Relaxed structures from a DFT study of an adatom of Sb on free-standing monolayer 1T-ZrS2

They can include metastable forms and reference structures, such as a clean host or a free molecule. Learned potentials proposed many of the starting structures, and made any amorphous part.

A slab (S72SbZr36, charge +2, net moment 1 μB), relaxed in r2SCAN+rVV10:
109
Lattice="22.0701 0 0 -11.035 19.1132 0 0 0 19" pbc="T T F"
S 1.9 1.116 7.195
S 20.207 1.077 7.164
S 11.02 16.911 7.193
S 5.553 1.106 7.334
S 16.467 1.122 7.259
S 0.031 4.209 7.313
S 18.298 4.292 7.259
S -1.841 7.425 7.314
S -3.687 10.605 7.324
S 0.016 10.609 7.322
S 9.203 13.723 7.348
S -5.522 13.787 7.305
S -1.829 13.8 7.31
S 1.857 13.797 7.323
S 12.855 13.752 7.333
S -7.345 16.984 7.263
S -3.664 17.004 7.305
S 0.007 17.005 7.325
S 3.685 16.996 7.314
S 7.405 16.983 7.311
S 9.203 1.097 7.37
S 12.856 1.093 7.359
S 3.751 4.282 7.351
S 7.37 4.271 7.434
S 11.021 4.274 7.428
S 14.669 4.274 7.377
S 1.876 7.419 7.36
S 5.542 7.426 7.432
S 12.845 7.434 7.428
S 16.517 7.435 7.358
S 3.71 10.602 7.373
S 7.376 10.602 7.433
S 11.022 10.597 7.433
S 14.687 10.596 7.369
S 5.549 13.781 7.36
S 9.195 7.435 7.468
Zr -10.975 19.079 8.374
Zr 18.278 0.069 8.554
Zr 20.114 3.25 8.556
Zr 1.974 3.25 8.676
Zr -0.003 6.38 8.745
Zr -1.833 9.564 8.747
Zr -3.666 12.738 8.745
Zr 9.208 15.779 8.671
Zr -9.159 15.892 8.691
Zr -5.493 15.914 8.714
Zr -1.829 15.92 8.746
Zr 1.836 15.92 8.747
Zr 5.508 15.927 8.745
Zr -7.307 19.099 8.693
Zr 12.848 3.195 8.843
Zr 16.481 3.227 8.795
Zr -3.696 6.418 8.768
Zr 14.694 6.39 8.843
Zr -5.519 9.568 8.786
Zr 1.835 9.564 8.776
Zr -7.336 12.732 8.766
Zr 0.002 12.742 8.758
Zr 3.671 12.743 8.777
Zr -3.658 19.102 8.767
Zr -0.01 19.111 8.788
Zr 3.629 19.106 8.77
Zr 5.576 3.182 8.864
Zr 9.208 3.19 8.865
Zr 3.698 6.414 8.867
Zr 7.368 6.375 8.913
Zr 11.03 6.375 8.908
Zr 9.199 9.546 8.913
Zr 12.878 9.546 8.864
Zr 5.523 9.555 8.853
Zr 7.33 12.705 8.866
Zr 11.068 12.694 8.863
S -9.274 18.097 10.042
S -0.067 2.06 10.11
S 18.424 2.105 10.095
S -1.851 5.245 10.133
S 5.569 18.095 10.133
S 9.218 18.141 10.108
S 3.636 2.091 10.185
S 14.729 2.108 10.236
S 1.817 5.257 10.201
S 16.575 5.305 10.236
S -3.661 8.494 10.212
S -0.01 8.471 10.198
S -5.502 11.696 10.21
S -1.836 11.677 10.191
S 1.833 11.685 10.212
S -7.364 14.897 10.168
S -3.684 14.87 10.177
S 0.005 14.866 10.192
S 3.695 14.888 10.199
S 7.393 14.914 10.199
S 11.043 14.921 10.182
S -5.548 18.043 10.169
S -1.845 18.032 10.211
S 1.849 18.038 10.213
S 7.355 2.082 10.276
S 11.041 2.095 10.276
S 5.499 5.291 10.307
S 9.198 5.291 10.336
S 12.893 5.3 10.304
S 3.652 8.507 10.278
S 7.34 8.506 10.334
S 11.053 8.504 10.336
S 14.742 8.506 10.275
S 5.495 11.699 10.278
S 9.203 11.708 10.307
S 12.91 11.705 10.275
Sb 21.299 0.444 11.836

A slab (S72SbZr36, charge +2, net moment 1 μB), relaxed in r2SCAN+rVV10:
109
Lattice="22.0701 0 0 -11.035 19.1132 0 0 0 19" pbc="T T F"
S 1.869 1.079 7.364
S 20.204 1.079 7.361
S 11.036 16.958 7.365
S 5.574 1.118 7.473
S 9.203 1.095 7.533
S 12.868 1.095 7.531
S 16.498 1.118 7.47
S 0.002 4.212 7.454
S 3.755 4.269 7.474
S 18.317 4.271 7.47
S -1.855 7.422 7.471
S 1.857 7.422 7.471
S 5.55 7.423 7.532
S 16.522 7.424 7.532
S -3.696 10.609 7.479
S 0.001 10.614 7.455
S 3.698 10.608 7.477
S 7.382 10.597 7.531
S 14.691 10.597 7.531
S 9.216 13.73 7.471
S 12.856 13.728 7.471
S -5.535 13.797 7.472
S -1.843 13.808 7.455
S 1.845 13.808 7.454
S 5.538 13.796 7.47
S -7.389 17.01 7.46
S -3.68 17.011 7.473
S 0.001 17.013 7.478
S 3.682 17.011 7.47
S 7.393 17.009 7.459
S 7.38 4.261 7.569
S 11.036 4.265 7.59
S 14.692 4.261 7.567
S 9.212 7.424 7.59
S 12.86 7.424 7.589
S 11.036 10.593 7.566
Zr 0.001 0.002 8.613
Zr 3.781 0.063 8.797
Zr 18.291 0.063 8.793
Zr 1.941 3.243 8.796
Zr 20.131 3.243 8.791
Zr 9.2 15.807 8.798
Zr 12.872 15.807 8.795
Zr 11.036 0 8.947
Zr -3.685 6.41 8.948
Zr 0.001 6.384 8.887
Zr 3.687 6.41 8.95
Zr -5.514 9.557 8.947
Zr -1.834 9.566 8.896
Zr 1.836 9.567 8.895
Zr 5.517 9.557 8.946
Zr -7.325 12.715 8.948
Zr -3.668 12.743 8.896
Zr 0.001 12.743 8.893
Zr 3.67 12.743 8.893
Zr 7.327 12.714 8.948
Zr -5.508 15.924 8.89
Zr -1.833 15.921 8.895
Zr 1.835 15.92 8.893
Zr 5.51 15.924 8.887
Zr 3.64 19.102 8.948
Zr 5.576 3.22 9.012
Zr 9.214 3.192 9.022
Zr 12.858 3.192 9.021
Zr 16.496 3.22 9.009
Zr 7.371 6.383 9.021
Zr 14.702 6.384 9.02
Zr 9.192 9.538 9.02
Zr 12.88 9.538 9.02
Zr 11.036 12.671 9.009
Zr -3.638 19.102 8.951
Zr 11.036 6.371 9.061
S 3.638 2.101 10.326
S 18.434 2.101 10.321
S -0.001 2.152 10.331
S -1.83 5.27 10.319
S 1.831 5.271 10.321
S 0.001 8.48 10.333
S -1.834 11.684 10.336
S 1.837 11.684 10.334
S -7.386 14.892 10.32
S -3.691 14.874 10.334
S 0.002 14.863 10.335
S 3.693 14.874 10.331
S 7.388 14.892 10.32
S 11.037 14.912 10.324
S -9.175 18.038 10.333
S 9.175 18.039 10.333
S -5.555 18.065 10.322
S 5.557 18.066 10.319
S 7.349 2.1 10.428
S 11.037 2.094 10.441
S 14.724 2.1 10.426
S 5.492 5.315 10.428
S 16.58 5.314 10.427
S -3.654 8.505 10.376
S 3.657 8.506 10.376
S 7.332 8.511 10.44
S 14.74 8.51 10.441
S -5.497 11.696 10.376
S 5.499 11.696 10.375
S 9.18 11.701 10.426
S 12.892 11.701 10.426
S -1.841 18.027 10.377
S 1.844 18.028 10.375
S 9.185 5.304 10.474
S 12.887 5.303 10.474
S 11.036 8.509 10.473
Sb 0.002 0.001 11.639

A slab (S72SbZr36, net moment 1 μB), relaxed in r2SCAN+rVV10:
109
Lattice="22.0701 0 0 -11.035 19.1132 0 0 0 19" pbc="T T F"
S 5.528 1.104 7.107
S 9.193 1.073 7.086
S 12.884 1.067 7.079
S 16.576 1.058 7.123
S 0.001 4.231 7.122
S 3.68 4.235 7.14
S 7.343 4.246 7.121
S 14.728 4.241 7.099
S 18.408 4.232 7.124
S 11.035 4.254 7.095
S -1.835 7.421 7.084
S 1.836 7.424 7.087
S 5.522 7.429 7.097
S 9.198 7.434 7.103
S 12.87 7.433 7.097
S 16.554 7.424 7.082
S -3.682 10.616 7.062
S -0.001 10.616 7.059
S 3.681 10.618 7.071
S 7.364 10.619 7.098
S 11.031 10.633 7.124
S 14.703 10.618 7.09
S -5.535 13.816 7.087
S -1.844 13.807 7.052
S 1.842 13.807 7.059
S 5.525 13.813 7.087
S 9.209 13.81 7.142
S 12.844 13.774 7.109
S -3.697 16.999 7.085
S 0.001 16.995 7.059
S 3.693 16.993 7.083
S 7.372 16.998 7.123
S -7.399 17.014 7.158
S 1.731 1.008 7.308
S 20.336 1.002 7.305
S 11.029 17.111 7.309
Zr 11.049 0.004 8.504
Zr 3.745 0.074 8.498
Zr 9.205 3.189 8.538
Zr 12.882 3.183 8.526
Zr -3.666 6.362 8.535
Zr -0.006 6.365 8.548
Zr 3.665 6.382 8.533
Zr 7.361 6.381 8.543
Zr 11.042 6.368 8.547
Zr 14.72 6.367 8.528
Zr 9.191 9.549 8.544
Zr 12.877 9.548 8.542
Zr 16.558 9.543 8.507
Zr -1.839 9.554 8.505
Zr 1.835 9.559 8.507
Zr 5.512 9.561 8.52
Zr -3.674 12.741 8.493
Zr 0.001 12.742 8.493
Zr 3.675 12.746 8.507
Zr 7.341 12.749 8.534
Zr 12.843 15.832 8.5
Zr -1.835 15.927 8.491
Zr 1.842 15.93 8.503
Zr 5.52 15.938 8.549
Zr -3.65 19.107 8.547
Zr 3.692 19.11 8.533
Zr 18.409 0.008 8.586
Zr 1.835 3.193 8.582
Zr 5.531 3.221 8.614
Zr 16.559 3.183 8.565
Zr 20.234 3.168 8.586
Zr -7.336 12.722 8.552
Zr 11.011 12.714 8.617
Zr -5.517 15.928 8.558
Zr 9.186 15.929 8.583
Zr -0.001 0.001 9.046
S -1.839 11.687 9.936
S 1.83 11.687 9.943
S -0.005 14.864 9.935
S 3.7 2.116 10.035
S 7.381 2.12 9.995
S 11.043 2.115 9.965
S 14.702 2.119 9.979
S 18.368 2.139 10.036
S -1.846 5.35 10.001
S 5.517 5.34 10.005
S 9.199 5.311 9.982
S 12.881 5.306 9.973
S 16.552 5.322 9.981
S 1.846 5.352 10.001
S -3.675 8.509 9.956
S -0.003 8.516 9.957
S 3.67 8.512 9.963
S 7.347 8.501 9.981
S 11.036 8.492 9.984
S 14.726 8.493 9.968
S -5.496 11.673 9.959
S 5.499 11.68 9.964
S 9.17 11.667 10.007
S 12.89 11.663 9.999
S -7.344 14.833 9.98
S 7.324 14.841 10.002
S -3.663 14.859 9.952
S 3.659 14.859 9.957
S 11.053 14.853 10.037
S -1.821 18.039 9.955
S 1.829 18.043 9.953
S 5.479 18.039 10
S -5.481 18.06 9.978
S 0.007 2.33 10.145
S -8.951 17.913 10.14
S 9.02 17.945 10.146
Sb -10.348 18.724 11.948

A slab (S72SbZr36, net moment 3 μB), relaxed in r2SCAN+rVV10:
109
Lattice="22.0701 0 0 -11.035 19.1132 0 0 0 19" pbc="T T F"
S 1.911 1.103 6.883
S 16.48 1.103 6.884
S 20.23 1.068 6.874
S 0.02 4.258 6.943
S 18.37 4.258 6.944
S 9.195 13.721 6.885
S 5.518 13.781 6.945
S 12.873 13.78 6.944
S -7.337 17.001 6.944
S 3.658 17.001 6.945
S 7.351 16.985 6.878
S 11.04 16.984 6.876
S 5.535 1.076 6.988
S 9.195 1.074 6.998
S 12.856 1.076 6.989
S 3.699 4.255 6.988
S 7.364 4.251 7.017
S 11.027 4.251 7.017
S 14.691 4.255 6.988
S -1.84 7.437 6.961
S 1.851 7.433 6.981
S 5.528 7.426 6.998
S 9.195 7.423 7.017
S 12.863 7.426 6.998
S 16.54 7.433 6.981
S -3.681 10.617 6.979
S 0.002 10.617 6.979
S 3.683 10.607 6.981
S 7.36 10.595 6.989
S 11.031 10.595 6.989
S 14.707 10.607 6.981
S -5.514 13.801 6.961
S -1.839 13.806 6.979
S 1.835 13.801 6.962
S -3.672 16.999 6.981
S -0.007 16.999 6.982
Zr 0.096 0.055 8.21
Zr 18.294 0.056 8.212
Zr 9.196 15.814 8.215
Zr -1.84 3.19 8.34
Zr -9.192 15.925 8.341
Zr 5.513 15.925 8.343
Zr 7.364 0.001 8.434
Zr 11.026 0.001 8.434
Zr 1.853 3.214 8.412
Zr 5.524 3.189 8.446
Zr 12.867 3.189 8.447
Zr 16.537 3.214 8.414
Zr -3.677 6.375 8.399
Zr -0.003 6.375 8.398
Zr 3.683 6.377 8.434
Zr 14.707 6.376 8.434
Zr 5.514 9.548 8.434
Zr 9.195 9.548 8.448
Zr 12.876 9.548 8.434
Zr -5.517 9.557 8.422
Zr -1.84 9.557 8.417
Zr 1.838 9.557 8.422
Zr -7.353 12.741 8.4
Zr -3.678 12.741 8.417
Zr -0.002 12.741 8.417
Zr 3.673 12.741 8.4
Zr 7.338 12.714 8.414
Zr 11.053 12.714 8.414
Zr -5.516 15.923 8.399
Zr -1.84 15.926 8.422
Zr 1.836 15.923 8.4
Zr -7.325 19.11 8.412
Zr 3.645 19.111 8.415
Zr 9.195 3.188 8.465
Zr 7.359 6.369 8.465
Zr 11.032 6.369 8.465
S 9.195 18.052 9.701
S -0.013 2.075 9.773
S 18.404 2.076 9.774
S -1.84 5.278 9.823
S -7.384 14.881 9.823
S 3.704 14.881 9.824
S 7.391 14.899 9.776
S 11 14.899 9.776
S -9.244 18.064 9.773
S 5.565 18.065 9.775
S 3.663 2.114 9.858
S 7.35 2.114 9.891
S 11.04 2.114 9.892
S 14.728 2.115 9.86
S 1.825 5.301 9.865
S 5.506 5.308 9.891
S 9.195 5.309 9.912
S 12.884 5.309 9.892
S 16.565 5.302 9.866
S -3.676 8.486 9.854
S -0.004 8.486 9.854
S 3.67 8.498 9.874
S 7.351 8.503 9.892
S 11.04 8.503 9.892
S 14.72 8.498 9.874
S -5.523 11.686 9.854
S -1.84 11.68 9.862
S 1.844 11.686 9.855
S 5.517 11.694 9.867
S 9.196 11.696 9.86
S 12.874 11.694 9.866
S -3.687 14.867 9.854
S 0.008 14.867 9.855
S -5.531 18.043 9.865
S -1.84 18.042 9.874
S 1.851 18.043 9.867
Sb 9.212 18.076 12.126

A slab (S72SbZr36, net moment 1 μB), relaxed in r2SCAN+rVV10:
109
Lattice="22.0701 0 0 -11.035 19.1132 0 0 0 19" pbc="T T F"
S 1.91 1.103 6.895
S 16.477 1.103 6.885
S 20.233 1.064 6.882
S 0.019 4.256 6.949
S 18.371 4.257 6.946
S 9.193 13.718 6.889
S 5.516 13.779 6.945
S 12.871 13.783 6.949
S 3.656 17 6.944
S 7.351 16.984 6.875
S 11.035 16.991 6.887
S 5.533 1.076 6.993
S 9.193 1.073 6.998
S 12.853 1.075 6.988
S 3.698 4.255 6.993
S 7.361 4.251 7.02
S 11.025 4.251 7.017
S 14.69 4.255 6.988
S -1.841 7.436 6.962
S 1.85 7.432 6.984
S 5.526 7.426 6.999
S 9.193 7.424 7.018
S 12.861 7.426 6.997
S 16.539 7.433 6.981
S -3.683 10.617 6.979
S 0 10.616 6.979
S 3.682 10.606 6.983
S 7.357 10.595 6.99
S 11.029 10.595 6.99
S 14.705 10.608 6.982
S -5.517 13.802 6.963
S -1.842 13.806 6.979
S 1.833 13.801 6.96
S -7.341 17.002 6.951
S -3.675 16.999 6.984
S -0.01 16.999 6.982
Zr 0.101 0.059 8.224
Zr 18.292 0.055 8.207
Zr 9.193 15.811 8.214
Zr -1.842 3.191 8.346
Zr -9.193 15.924 8.35
Zr 5.51 15.924 8.34
Zr 7.364 0.001 8.438
Zr 11.024 0.001 8.435
Zr 1.854 3.218 8.422
Zr 12.865 3.189 8.447
Zr 16.535 3.216 8.414
Zr -3.679 6.375 8.4
Zr -0.005 6.376 8.402
Zr 3.683 6.378 8.438
Zr 14.705 6.377 8.434
Zr 5.513 9.547 8.437
Zr 9.194 9.547 8.45
Zr 12.875 9.547 8.435
Zr -5.519 9.556 8.421
Zr -1.842 9.558 8.417
Zr 1.835 9.557 8.423
Zr -7.354 12.74 8.401
Zr -3.679 12.74 8.417
Zr -0.004 12.74 8.416
Zr 3.67 12.74 8.4
Zr 7.334 12.711 8.417
Zr 11.052 12.712 8.417
Zr -5.516 15.922 8.403
Zr -1.841 15.925 8.422
Zr 1.833 15.922 8.399
Zr -7.321 19.11 8.422
Zr 3.641 19.11 8.414
Zr 5.524 3.19 8.453
Zr 9.194 3.188 8.466
Zr 7.358 6.369 8.467
Zr 11.03 6.369 8.464
S 9.19 18.05 9.707
S -0.015 2.078 9.782
S 18.4 2.073 9.774
S -1.842 5.279 9.826
S -7.384 14.879 9.828
S 3.703 14.881 9.823
S 7.388 14.9 9.776
S 10.996 14.898 9.778
S -9.243 18.064 9.783
S 5.564 18.063 9.773
S 3.664 2.116 9.865
S 7.351 2.114 9.895
S 11.039 2.114 9.892
S 14.726 2.114 9.859
S 1.824 5.304 9.872
S 5.506 5.309 9.895
S 9.195 5.308 9.914
S 12.883 5.308 9.891
S 16.563 5.301 9.867
S -3.678 8.486 9.855
S -0.006 8.487 9.856
S 3.668 8.499 9.877
S 7.35 8.503 9.894
S 11.039 8.502 9.893
S 14.719 8.498 9.874
S -5.525 11.685 9.855
S -1.841 11.679 9.863
S 1.842 11.686 9.855
S 5.514 11.694 9.869
S 9.193 11.695 9.862
S 12.873 11.693 9.869
S -3.688 14.866 9.856
S 0.007 14.866 9.855
S -5.53 18.042 9.872
S -1.84 18.041 9.876
S 1.85 18.042 9.867
Sb 9.048 18.028 12.125

A slab (S72SbZr36, net moment 1 μB), relaxed in r2SCAN+rVV10:
109
Lattice="22.0701 0 0 -11.035 19.1132 0 0 0 19" pbc="T T F"
S 9.198 1.089 7.222
S 12.864 1.078 7.218
S 16.503 1.101 7.181
S 14.677 4.269 7.222
S 18.334 4.272 7.18
S -1.816 7.412 7.238
S 16.534 7.435 7.216
S -3.666 10.601 7.202
S 0.028 10.598 7.235
S 14.692 10.605 7.22
S -5.512 13.786 7.18
S -1.812 13.79 7.196
S 1.871 13.792 7.236
S -7.349 16.986 7.183
S -3.659 16.995 7.181
S 0.022 16.99 7.204
S 3.708 16.981 7.239
S 20.319 1.011 7.341
S 5.531 1.102 7.254
S 0.033 4.2 7.325
S 3.683 4.233 7.327
S 7.331 4.264 7.313
S 11.008 4.273 7.252
S 1.856 7.403 7.312
S 5.506 7.423 7.332
S 9.17 7.448 7.318
S 12.839 7.445 7.251
S 3.698 10.608 7.296
S 7.361 10.635 7.331
S 11.008 10.634 7.312
S 5.553 13.806 7.312
S 9.212 13.809 7.327
S 12.846 13.775 7.254
S 7.415 16.986 7.327
S 1.787 1.044 7.361
S 11.024 17.046 7.363
Zr 11.025 0 8.645
Zr 18.304 0.089 8.561
Zr 20.111 3.219 8.56
Zr -5.521 9.566 8.643
Zr -7.335 12.739 8.646
Zr -3.663 12.735 8.625
Zr -9.155 15.902 8.65
Zr -5.493 15.914 8.615
Zr -1.825 15.92 8.626
Zr -7.313 19.092 8.649
Zr -3.664 19.097 8.649
Zr 1.932 3.188 8.735
Zr 9.198 3.187 8.707
Zr 12.845 3.195 8.671
Zr 16.479 3.229 8.684
Zr -3.695 6.408 8.666
Zr -0.013 6.356 8.737
Zr 11.026 6.377 8.73
Zr 14.691 6.392 8.67
Zr -1.833 9.554 8.658
Zr 1.837 9.552 8.714
Zr 12.876 9.555 8.706
Zr 0.009 12.737 8.665
Zr 3.682 12.748 8.714
Zr 9.24 15.846 8.736
Zr 1.845 15.924 8.659
Zr 5.524 15.948 8.738
Zr 3.639 19.11 8.668
Zr 5.553 3.174 8.789
Zr 3.678 6.388 8.799
Zr 7.36 6.371 8.774
Zr 5.522 9.554 8.755
Zr 9.198 9.555 8.773
Zr 7.342 12.734 8.799
Zr 11.063 12.718 8.788
Zr -10.932 19.056 8.958
S 11.041 2.104 10.12
S 14.693 2.13 10.115
S 18.349 2.149 10.078
S -1.894 5.294 10.102
S 12.883 5.306 10.131
S 16.538 5.325 10.114
S -3.682 8.504 10.104
S -0.018 8.495 10.142
S 14.734 8.501 10.118
S -5.492 11.681 10.082
S -1.839 11.68 10.093
S 1.83 11.686 10.138
S -7.306 14.851 10.09
S -3.662 14.857 10.061
S 0.001 14.866 10.094
S 3.67 14.882 10.143
S -5.479 18.016 10.091
S -1.827 18.03 10.084
S 1.83 18.051 10.106
S 5.505 18.107 10.103
S 3.692 2.079 10.191
S 7.384 2.077 10.162
S 1.825 5.286 10.203
S 5.523 5.297 10.217
S 9.209 5.292 10.183
S 3.665 8.507 10.204
S 7.354 8.498 10.21
S 11.058 8.494 10.182
S 5.501 11.687 10.204
S 9.21 11.683 10.216
S 12.929 11.681 10.16
S 7.37 14.89 10.203
S 11.081 14.877 10.19
S -9.002 17.941 10.168
S -0.155 2.241 10.275
S 9.019 18.129 10.277
Sb 21.43 0.372 11.82

A slab (S72SbZr36, charge +1), relaxed in r2SCAN+rVV10:
109
Lattice="22.0701 0 0 -11.035 19.1132 0 0 0 19" pbc="T T F"
S 9.198 1.09 7.223
S 12.866 1.077 7.213
S 16.499 1.104 7.18
S 14.679 4.267 7.217
S 18.329 4.275 7.18
S -1.813 7.411 7.244
S 16.536 7.433 7.213
S -3.664 10.598 7.199
S 0.03 10.597 7.24
S 14.691 10.604 7.222
S -5.511 13.786 7.18
S -1.81 13.788 7.192
S 1.873 13.79 7.24
S -7.347 16.986 7.174
S -3.658 16.995 7.18
S 0.025 16.988 7.199
S 3.711 16.979 7.242
S 20.329 1.007 7.336
S 5.533 1.103 7.253
S 0.038 4.198 7.325
S 3.686 4.231 7.335
S 7.331 4.263 7.317
S 11.007 4.271 7.256
S 1.856 7.402 7.316
S 5.508 7.422 7.341
S 9.169 7.448 7.322
S 12.839 7.446 7.255
S 3.699 10.607 7.3
S 7.361 10.633 7.339
S 11.008 10.634 7.314
S 5.553 13.806 7.314
S 9.213 13.807 7.332
S 12.847 13.773 7.25
S 7.419 16.984 7.323
S 1.782 1.045 7.368
S 11.021 17.051 7.367
Zr 18.307 0.088 8.538
Zr 20.111 3.218 8.538
Zr -5.519 9.566 8.636
Zr -7.333 12.739 8.642
Zr -3.663 12.735 8.618
Zr -9.155 15.902 8.635
Zr -5.492 15.914 8.611
Zr -1.825 15.919 8.618
Zr -7.312 19.09 8.636
Zr -3.662 19.096 8.643
Zr -0.008 19.111 8.637
Zr 1.933 3.187 8.735
Zr 9.198 3.186 8.708
Zr 12.845 3.195 8.666
Zr 16.479 3.228 8.679
Zr -3.692 6.409 8.665
Zr -0.012 6.358 8.745
Zr 11.025 6.378 8.727
Zr 14.691 6.393 8.665
Zr -1.831 9.556 8.657
Zr 1.838 9.553 8.718
Zr 12.876 9.556 8.706
Zr 0.009 12.738 8.664
Zr 3.682 12.747 8.717
Zr 9.242 15.846 8.734
Zr 1.844 15.922 8.657
Zr 5.524 15.947 8.742
Zr 3.639 19.106 8.663
Zr 5.553 3.175 8.793
Zr 3.678 6.389 8.8
Zr 7.358 6.372 8.781
Zr 5.52 9.556 8.761
Zr 9.196 9.556 8.78
Zr 7.341 12.734 8.798
Zr 11.062 12.718 8.788
Zr -10.931 19.056 8.973
S 11.042 2.105 10.115
S 14.695 2.129 10.103
S 18.351 2.149 10.065
S -1.897 5.287 10.096
S 12.882 5.305 10.125
S 16.538 5.323 10.103
S -3.684 8.504 10.097
S -0.021 8.496 10.145
S 14.733 8.5 10.114
S -5.494 11.682 10.076
S -1.842 11.681 10.086
S 1.828 11.688 10.139
S -7.31 14.853 10.078
S -3.663 14.858 10.055
S -0.001 14.869 10.087
S 3.668 14.885 10.143
S -5.482 18.018 10.079
S -1.827 18.031 10.077
S 1.83 18.053 10.096
S 5.509 18.113 10.095
S 3.686 2.078 10.187
S 7.384 2.076 10.155
S 1.825 5.286 10.199
S 5.52 5.297 10.22
S 9.21 5.291 10.179
S 3.664 8.506 10.204
S 7.353 8.498 10.215
S 11.058 8.493 10.177
S 5.501 11.689 10.203
S 9.209 11.687 10.218
S 12.928 11.682 10.153
S 7.37 14.89 10.197
S 11.079 14.883 10.185
S -9 17.94 10.166
S -0.163 2.244 10.274
S 9.013 18.134 10.274
Sb 21.427 0.374 11.826

A slab (S72SbZr36, charge +1, net moment 2 μB), relaxed in r2SCAN+rVV10:
109
Lattice="22.0701 0 0 -11.035 19.1132 0 0 0 19" pbc="T T F"
S 1.919 1.107 6.896
S 16.477 1.107 6.896
S 20.232 1.059 6.865
S 0.025 4.256 6.937
S 18.371 4.256 6.937
S -1.837 7.436 6.948
S 9.198 13.715 6.898
S -5.514 13.804 6.949
S 5.525 13.782 6.939
S 12.871 13.781 6.939
S -7.337 17.006 6.938
S 3.663 17.006 6.939
S 7.362 16.991 6.869
S 11.034 16.991 6.867
S 5.537 1.077 6.988
S 9.198 1.078 7.002
S 12.858 1.077 6.989
S 3.702 4.256 6.988
S 7.367 4.253 7.021
S 11.029 4.253 7.021
S 14.693 4.256 6.988
S 1.857 7.432 6.971
S 5.533 7.426 7.002
S 9.198 7.424 7.022
S 12.862 7.426 7.002
S 16.538 7.432 6.971
S -3.68 10.617 6.96
S 0.006 10.618 6.96
S 3.69 10.607 6.972
S 7.363 10.597 6.99
S 11.033 10.597 6.99
S 14.705 10.606 6.971
S -1.837 13.809 6.96
S 1.839 13.804 6.95
S -3.67 17.005 6.971
S -0.004 17.005 6.972
Zr 0.097 0.056 8.195
Zr 18.297 0.057 8.196
Zr 9.198 15.816 8.2
Zr -1.837 3.198 8.329
Zr -9.184 15.923 8.332
Zr 5.51 15.923 8.333
Zr 7.369 0.003 8.431
Zr 11.026 0.003 8.431
Zr 1.857 3.221 8.413
Zr 5.529 3.192 8.449
Zr 16.538 3.222 8.413
Zr -3.674 6.381 8.382
Zr -0.001 6.381 8.383
Zr 3.687 6.38 8.43
Zr 14.708 6.38 8.43
Zr 5.516 9.547 8.431
Zr 12.88 9.547 8.431
Zr -5.513 9.559 8.405
Zr -1.837 9.561 8.396
Zr 1.839 9.559 8.405
Zr -7.345 12.741 8.384
Zr -3.673 12.741 8.396
Zr -0.001 12.741 8.397
Zr 3.671 12.741 8.384
Zr 7.336 12.711 8.416
Zr 11.06 12.71 8.416
Zr -5.509 15.922 8.384
Zr -1.837 15.926 8.406
Zr 1.835 15.922 8.384
Zr -7.317 19.11 8.414
Zr 3.642 19.111 8.414
Zr 9.198 3.19 8.468
Zr 12.867 3.192 8.45
Zr 7.361 6.37 8.468
Zr 11.034 6.37 8.468
Zr 9.198 9.546 8.451
S 9.198 18.053 9.7
S -0.014 2.074 9.761
S 18.409 2.074 9.762
S -1.837 5.281 9.807
S -3.671 8.489 9.836
S -0.003 8.489 9.836
S -5.519 11.689 9.836
S -1.837 11.681 9.837
S 1.844 11.689 9.837
S -7.38 14.881 9.809
S -3.685 14.865 9.837
S 0.01 14.865 9.837
S 3.705 14.881 9.809
S 7.395 14.905 9.765
S 11.001 14.905 9.764
S -9.246 18.064 9.762
S 5.571 18.065 9.763
S 3.663 2.115 9.856
S 7.353 2.113 9.89
S 11.042 2.113 9.891
S 14.732 2.115 9.856
S 1.824 5.308 9.852
S 5.507 5.311 9.89
S 9.198 5.31 9.91
S 12.889 5.311 9.891
S 16.572 5.308 9.852
S 3.67 8.501 9.866
S 7.351 8.505 9.891
S 11.044 8.505 9.891
S 14.726 8.501 9.866
S 5.513 11.697 9.854
S 9.198 11.7 9.858
S 12.883 11.697 9.853
S -5.526 18.038 9.852
S -1.837 18.041 9.866
S 1.852 18.039 9.853
Sb 9.205 18.074 12.135
